[DFT (PBEsol)] MoPt₂Si₃ (space group Pmc2₁): D(E) averaged from about 0.4 eV below to about 0.4 eV above E_F = 0.217 states/eV per atom